crystal  space group  system  functional  remark  result
gas-phase dissociative ionization e⁻ + Nb(O)HEt2 → Nb(O)HEt⁺ + C2H5 + 2 e⁻  -  -  r2SCAN-D4//ωB97X-D3(BJ)  not checked against measurements  reaction threshold energy from thermochemistry at 0 K 9.74 eV
H_i defect in amorphous In-Sn oxide, cation ratio In:Sn = 5:1  -  155-atom model no. 6  DD-PBE0 + transition-state theory with r2SCAN prefactors  a learned potential made the glass; the activation energy is too high, to judge by measurements on In-Ga-Zn oxides  activation energy of the defect's diffusivity at charge +1, 100 to 400 °C 1.19 eV; log10 of the diffusion pre-exponential factor D_0 in cm²/s, charge state +1, 100 to 400 °C -1.1
wurtzite AlN  P63mc  Hf on Al's site next to a vacancy of N, charge 0, spin 1, about Cs symmetry, nucleus: N with 4 Al at 1.90 to 1.93 Å and 1 Hf at 2.90 Å, 2.9 Å from the atom with the most spin  HSE06  -  local p-channel spin population (PAW-sphere projection) 0.031 electrons
CH3CH2I* → CH2CH2I* + H* on Mo(110) precovered with 5.3 I/nm²  -  in-plane cell area 1.12 nm²  harmonic transition-state theory on rev-vdW-DF2  this method missed its lab check on clean surfaces' barriers; the barrier may be too high, as the path starts above the reactants' lowest state; any barrier to entering the layer is left out; the saddle is mainly another motion than the bond's breaking; further bonds break past the saddle  log10 γ (reaction probability per gas-phase collision with the surface, no blocking by the layer, 300 °C) -1.5
splitting of surface-bound Al(CH3)2Cl into surface-bound Al(CH3)2 and Cl on the Al/Ir-terminated (110) face of IrAl already carrying 15.6 adsorbed iridium atoms per square nanometer  -  in-plane cell area 1.02 nm²  optB88-vdW//rev-vdW-DF2  the same calculation in rev-vdW-DF2 missed its lab check on clean surfaces' barriers; the barrier may be far too high, as the path may not begin at the reactant's lowest pose; the clean surface's value is doubtful  transition-state destabilization relative to the clean surface, both energies referenced to the gas (positive = less stable) -0.77 eV
Ge  Fd-3m  As_Ge at a Lomer edge dislocation, Burgers vector 1/2⟨110⟩, line along ⟨110⟩, glide plane (001), core structure: 5/7 ring, one defect per 16.1 Å of line  r2SCAN  this method missed its lab check in Si; the clean dislocation would itself be charged; the crystal between the cell's cores is strongly sheared  binding energy to the dislocation in charge state +1 (positive = attractive) 0.44 eV
wurtzite GaN  P63mc  As on N's site next to interstitial Ga, in its lowest form at each charge  HSE06  not checked against measurements  lowest principal value of the force dipole tensor at defect charge q = +3, Fermi level at the top of the valence band (positive when it dilates the crystal) 34.2 eV; middle of the three eigenvalues of the elastic dipole P, charge state q = +3, Fermi level pinned at the VBM, P > 0 for expansion 41.7 eV; maximum eigenvalue of the elastic dipole tensor P_ij for q = +3 and E_F = E_VBM (positive = expansive) 42.2 eV
zinc-blende ZnS  F-43m  N on S's site  DD-RSH-CAM  not converged with the cell's size; a lower state may be missing; this method missed its lab check on levels  emission linewidth at 300 K for electron capture by the 0 charge state 0.51 eV
hydroxylated monoclinic HfO2(001), with 7.6 bridging OH per nm²  -  surface Hf atom (bonded to 6 O, and to O of the adsorbate; 1.0 Å below the adsorbate-free surface's top heavy atom) beside the adsorbed product of the step O-Hf(NMe2)3* + H2O → O-Hf(NMe2)2(OH)* + HNMe2 (earlier: Hf(NMe2)4 binds at O-H and loses NMe2 as HNMe2), coverage 0.95 per nm²  HSE06 ΔSCF on r2SCAN+rVV10 geometries  its lab check passed, but had no case like this; the product may have lower forms; less sure for a transition metal in a compound  E_B(Hf 4f7/2) − E_B(substrate Hf 4f7/2) -0.06 eV
the reaction Ru(dmbd)(CO)3* → Ru(dmbd)(CO)2* + CO* on Ru(10-15) precovered with 1.2 dmbd per nm²  -  1.69 nm² cell, dmbd: 2,3-dimethylbutadiene  harmonic transition-state theory on optB88-vdW//rev-vdW-DF2  the same calculation in rev-vdW-DF2 missed its lab check on clean surfaces' barriers; an adsorbed state may be short-lived; only an estimate, as no saddle converged; may be too fast, as any rise to the separated fragments isn't counted  200 °C forward rate constant, log10(k/s⁻¹) 8.5; 300 °C forward rate constant, log10(k/s⁻¹) 9.0; 400 °C forward rate constant, log10(k/s⁻¹) 9.4
alpha-Al2O3  R-3c  defect pair of a C-for-O substitution and a Mg-for-Al substitution, charge 0, spin 1/2, about C1 symmetry, nucleus: Al with 5 O at 1.79 to 2.06 Å and 1 C at 2.00 Å, 2.0 Å from the atom with the most spin  PBEsol on HSE06 geometries  the sign means little, as η is near 1  e²qQ/h of ²⁷Al -6.75 MHz
non-crystalline GeSe  -  reaction Ge-Ge + H2 → Ge-H + H-Ge of one molecule with one Ge-Ge bond, Ge–Ge bond length 2.55 Å (typical), attacked Ge with 2 Se and 2 Ge neighbours, leaving Ge with 3 Se and 1 Ge neighbours at 105°, 115° and 132° to the bond, molecule beside the bond before reacting  r2SCAN+rVV10  a learned potential made the glass  Bader atomic charge Q of the attacked germanium centre 0.55 e; partial charge (Bader) on the leaving Ge 0.76 e; net atomic charge of the molecule's attacking H from Bader analysis -0.01 e; Bader charge on the transferred H atom -0.04 e
Si pseudomorphically strained on Si0.75Ge0.25(001)  -  Si atom (bonded to 1 H at 1.70 Å and 4 Si at 2.35 to 2.54 Å; bonded to the added H; 0.9 Å into the Si from the interface) at interstitial H (charge -1; 1.9 Å into the Si from the interface) in a stack  HSE06  one small model of the interface  ground-state IAO charge of Si 0.07 e
amorphous Ga-Zn-O with Ga:Zn = 2:1  -  O atom (bonded to 1 Ga and 2 Zn; 3.08 Å from the defect) at an O vacancy holding one H (charge +1; as H on metal; the missing O was bonded to 2 Ga and 1 Zn; nearest metals Ga at 1.9 Å, Zn at 2.0 Å, Ga at 2.5 Å, Ga at 2.5 Å and Zn at 3.5 Å)  HSE06 on r2SCAN geometries  such values missed their lab check; a learned potential made the glass; includes a lasting rearrangement of the glass  NQCC C_Q for ¹⁷O 4.11 MHz
SiF3I* dissociation to SiF2I* + F* on the CoSi2(110) surface exposing both Co and Si  -  -  optB88-vdW//rev-vdW-DF2  the same calculation in rev-vdW-DF2 missed its lab check; the path may rise further; only an estimate, as no saddle converged  energy barrier for the surface reaction from the adsorbed initial state 0.32 eV; apparent activation barrier, referenced to the gas-phase reactant -0.27 eV
the aqueous oxidation of the Si-H bond of SiH(SiH3)2-H (a cluster model of silicon) by HO2⁻  -  4 further explicit waters, etchant at 1 mol/L, multistep oxidation  B3LYP-D4/C-PCM  this method missed its lab check  free energy difference at 25 °C between the two points that fix the ωB97M-V barrier (upper minus lower) 84.3 kJ/mol
amorphous Si3N4 with NH2 and NH surface densities of 4.3 and 4.3 nm⁻²  -  etch step (*N)3Si(NH2) + HCl(g) → (*N)3SiCl + NH3(g) (HCl replacing NH2), scission of the 1.73 Å bond at the Si with starting Si-N bonds of 1.73, 1.73, 1.79 and 1.79 Å, in-plane cell area 1.16 nm²  RPBE//r2SCAN+rVV10  r2SCAN+rVV10 missed its lab check on barriers; a higher saddle may lie on the way; its edge-sharing tetrahedra may be unusually reactive; one patch of a glass that a learned potential made; one site of one small amorphous model; the saddle covers only a later part of the step; the surface is metastable, as it has a lower form  transition state energy E_TS referenced to the free reactants 0.42 eV
amorphous SiO2 with a surface OH density of 4.1 nm⁻²  -  band of the rock of CH2 bonded to C and Si (mixed with the rock of CH2 bonded to two C; one mode per cell) at the reacting site after the step O-H* + O-Si(nPr)Cl2* → (O)2Si(nPr)Cl* + HCl (earlier: Si(nPr)Cl3 binds at O-H and loses Cl as HCl), in-plane cell area of 1.5 nm²  PBEsol  not checked against measurements; one small patch, and a learned potential made the glass; the product may have lower forms; less sure, as it couples to atoms that were held; rough, from few k-points  IR intensity per cell summed over both in-plane directions 140 km/mol
the aqueous cleavage of the Ga-O bond of Ga(OH)2(H2O)-OZn(OH)(H2O)2 (a cluster model of an oxide of In, Ga, Zn or Sn, such as IGZO or ITO) by HF  -  3 further explicit waters, etchant at 1 mol/L, a path on which the metal first binds the new group  PBE0-D3(BJ)/SMD//B3LYP-D4  this method missed its lab check; the metal has fewer neighbors than in many solids, so may react far more easily than its film; the metal may hold too few waters; ωB97M-V's barriers on metals are below measured ones; forms with a further bridge, which can be much lower, were left out  free energy of activation ΔG_act (25 °C, max. rise from reactants or any prior minimum) 40.7 kJ/mol; per-bond log10 TST rate (rate in s⁻¹) for 1 M etchant at T = 25 °C 5.7
hexagonal La2O3  P-3m1  N on O's site, net spin 0 μB at charge +5 and 1 μB at charge +4  HSE06  an unsure charge correction; the host also self-traps holes; such energies were too low in their lab check  vertical optical ionization energy, hole to the valence band, initial charge state +5 2.57 eV
pristine (101) facet of anatase TiO2  -  O atom (bonded to H and C; donating an H bond to O) of intact adsorbed hexafluoroacetylacetone (enol), adsorption density 0.86 nm⁻²  r2SCAN+rVV10  at best metastable, as a reacted form is lower  O–H bond length 0.97 Å; O–C bond length 1.39 Å; H···O hydrogen-bond length (as donor) 2.21 Å; height along the surface normal, measured from the adsorbate-free slab's topmost heavy atom 2.0 Å
near-interfacial V_O (H added) in HfO2/Si(001)  -  depth 6.5 Å into a-HfO2 above interface 1, the upper Si(001) face  HISS  one site in one model; the passivant doesn't stay bonded at the defect; an unsure charge correction; its depth differs with its charge; the same calculation in HSE06 missed its lab check  thermodynamic charge-state transition energy (+3/+1) from the top of the silicon valence band 0.06 eV
initially bare 4H-SiC(11-20) after adsorption of 1.9 I per nm²  -  reaction I(g) → I(surface), surface area of 1.07 nm² per cell  rev-vdW-DF2//r2SCAN+rVV10  r2SCAN+rVV10 missed its lab check on metals  coverage-averaged reaction energy, 0 → this coverage -2.61 eV
amorphous InGaZnO4 with 6.9 OH per nm²  -  band of the symmetric Si-O stretch of O bonded to Ga and Si (mixed with the Ga-O stretch of O bonded to Ga and Si; one mode per cell) at the reacting site after the step O-H* + O-SiH2(NEt2)* → (O)2SiH2* + HNEt2 (earlier: SiH2(NEt2)2 binds at O-H and loses NEt2 as HNEt2), 1.2 nm² cell  PBEsol  one small patch, and a learned potential made the glass; the product may have lower forms  average bond length for the stretching mode 1.639 Å
Cu interstitial near the amorphous Al2O3/amorphous InGaZnO4 interface  -  site in a-InGaZnO4 at 1.2 Å from interface no. 1, coordinated by 4 O in the +3 state and by 3 O in the +1 state  TASK  one site in one model; shallow levels aren't counted  equilibrium trap charge state with E_F at E_v of a-InGaZnO4 2 e; stable charge state with the Fermi level at the conduction band minimum of a-InGaZnO4 1 e
thermal ALD, film: Ti5Si3, starting surface: Ti5Si3(0001), mixed Si/Ti termination, pulse sequence: TiF4, SiCl4, H2  -  doses: 10 Pa for 2 s then 100 Pa for 10 s then 100 Pa for 10 s, with 5 s purges  a mean-field microkinetic model on optB88-vdW//rev-vdW-DF2 (worse than guessing on published processes)  this model missed its lab check; some by-products' volatility is assumed; etching; that may be false, as this functional puts deposition too far uphill; the amount may depend on the film's assumed reach  net Si growth per cycle at 400 °C -5.6 atoms/nm²; net Ti growth per cycle at 400 °C -9.4 atoms/nm²
amorphous In-Ga-Zn-O (In:Ga:Zn = 2:1:2)  -  O atom (bonded to 2 In and 1 Zn; 3.29 Å from the defect) at an O vacancy holding two H (charge 0; as two H on metals; the missing O was bonded to 2 In and 1 Zn; nearest metals Zn at 2.0 Å, In at 2.1 Å, Zn at 2.9 Å, In at 3.1 Å and Zn at 3.4 Å)  LAK on r2SCAN geometries  such values missed their lab check; a learned potential made the glass; includes a lasting rearrangement of the glass; the sign means little, as η is near 1  NQCC C_Q for ¹⁷O 2.99 MHz
AlTi2N  P63/mmc  diffusion of interstitial O, along [001], the slowest diffusion direction  PBEsol + harmonic transition-state theory on rescaled r2SCAN geometries and vibrations  not checked against measurements; one saddle of the network is mostly a move of host atoms, with an assumed prefactor  log10 diffusivity (m²/s, T = 100 °C) -76.2; log10 diffusivity (m²/s, T = 400 °C) -44.6; log10 diffusivity (m²/s, T = 800 °C) -29.9; apparent activation energy of the diffusion coefficient at 400 °C 5.25 eV; base-10 logarithm of the Arrhenius prefactor for diffusion in m²/s at 400 °C -5.3
cleavage of the Hf–O bond of HfF3–OSi(OH)3, a molecular model of hafnium silicate, by H2O2 in aqueous solution with retention of the O–O linkage  -  extra explicit waters: 3, etchant: 1 M, path: new group binds to the metal first  r2SCAN-D4/SMD//B3LYP-D4  this method missed its lab check; the change with temperature is unreliable; B3LYP-D4 and ωB97M-V disagree, so the saddle may be misplaced; the metal has fewer neighbors than in many solids, so may react far more easily than its film; the metal may hold too few waters; ωB97M-V's barriers on metals are below measured ones; forms with a further bridge, which can be much lower, were left out  per-bond log10 TST rate (rate in s⁻¹) for 1 M etchant at T = 80 °C 8.3
Si  -  defect pair of Zn at a substitutional site and a Si interstitial, net magnetization 0 μB (q = +2), 1 μB (q = +1)  HSE06  it has rearranged away from the named sites; such values missed their lab check  emission linewidth at 0 K for electron capture by the +2 charge state 0.04 eV; full width at half maximum of the emission band at 0 K for hole capture at charge +1 0.05 eV
the gas-phase protolysis Al(CH3)2Cl + CH3C(O)OH → Al(CH3C(O)O)(CH3)2 + HCl  -  -  transition-state theory with Eckart tunneling on ωB97M-V//ωB97X-D3(BJ)  this method missed its lab check on rates; overstated, as the saddle lies below the reactants  log10 P_rxn (per collision, T = 100 °C, high-pressure limit) -2.5; log10 P_rxn (per collision, T = 200 °C, high-pressure limit) -3.1; log10 P_rxn (per collision, T = 300 °C, high-pressure limit) -3.4; log10 P_rxn (per collision, T = 400 °C, high-pressure limit) -3.6
TiN(100) surface without adsorbates  -  one impact of a neutral 25 eV Ar atom, normally incident, impact parameters 1.08 Å (N, at the top) and 1.12 Å (Ti, 0.2 Å below the top), 0 K, depth zero at the highest host atom, positive inward, negative outward  r2SCAN molecular dynamics  one trajectory, not a mean  increase in potential energy at t = 1.2 fs -0.03 eV; increase in potential energy at t = 7.1 fs -0.03 eV; increase in potential energy at t = 13 fs 0.18 eV; increase in potential energy at t = 19 fs 1.70 eV; increase in potential energy at t = 25.5 fs 8.06 eV; increase in potential energy at t = 30.4 fs 13.82 eV